First-principles data

- wurtzite BeO (P63mc), B_Be center, charge -1, Cs symmetry, atom: the defect's B, with 3 O and 2 Be as neighbours: RPBE at r²SCAN's lattice Einstein frequency along the stiffest axis (all other atoms fixed) 857 1/cm
- hexagonal BN, (Al_B–C_B) defect complex, at the measured lattice, charge 0, C1 symmetry, atom: the defect's C, with 3 N as neighbours: DFT-PBEsol Einstein frequency along the stiffest axis (all other atoms fixed) 1195 1/cm
- wurtzite AlN (P63mc), (Hf_Al–O_N) defect complex, charge -1, Cs symmetry, atom: the defect's O, with 3 Al and 1 Hf as neighbours: DFT (r2SCAN) Einstein frequency along the stiffest axis (all other atoms fixed) 703 1/cm, Einstein-oscillator wavenumber ν̃_E for one atom vibrating along its second-stiffest axis in an otherwise rigid lattice 580 1/cm, ν̃_E (softest axis, all other atoms fixed) 468 1/cm
- bixbyite Sc2O3, (Mg_Sc–N_O) defect complex, charge +1, C1 symmetry, atom: the defect's Mg, with 5 O and 1 N as neighbours: DFT (r2SCAN) Einstein frequency along the stiffest axis (all other atoms fixed) 393 1/cm, Einstein-oscillator wavenumber ν̃_E for one atom vibrating along its second-stiffest axis in an otherwise rigid lattice 368 1/cm, ν̃_E (softest axis, all other atoms fixed) 302 1/cm
- zinc-blende GaAs (F-43m), (Ga_As–S_As) defect complex, charge -1, Cs symmetry, atom: the defect's S, with 4 Ga as neighbours: RPBE at r²SCAN's lattice highest single-atom vibrational wavenumber in a 64-site cell with one k-point and all other atoms frozen 254 1/cm
- hexagonal La2O3, (F_O–Si_La) defect complex, charge +2, at a 6-fold site of O, Cs symmetry, atom: the defect's Si, with 4 O as neighbours: DFT (r2SCAN) Einstein frequency along the stiffest axis (all other atoms fixed) 647 1/cm, Einstein-oscillator wavenumber ν̃_E for one atom vibrating along its second-stiffest axis in an otherwise rigid lattice 644 1/cm, ν̃_E (softest axis, all other atoms fixed) 574 1/cm
- 4H-SiC, (C_Si–N_C) defect complex, 4H polytype, charge -1, Cs symmetry, atom: the defect's N, with 3 Si as neighbours: HSE06 at r²SCAN's lattice Einstein frequency along the stiffest axis (all other atoms fixed) 773 1/cm
- C (Fd-3m), O on C's site, charge -1, Cs but nearly C2v symmetry, atom: the defect's O, with 2 C as neighbours: PBEsol at r²SCAN's lattice Einstein frequency along the stiffest axis (all other atoms fixed) 818 1/cm
- polar orthorhombic HfO2 (Pca21), (Si_Hf–Ti_Hf) defect complex, charge 0, C1 symmetry, atom: the defect's Si, with 5 O as neighbours: DFT (r2SCAN) Einstein frequency along the stiffest axis (all other atoms fixed) 546 1/cm, Einstein-oscillator wavenumber ν̃_E for one atom vibrating along its second-stiffest axis in an otherwise rigid lattice 494 1/cm, ν̃_E (softest axis, all other atoms fixed) 386 1/cm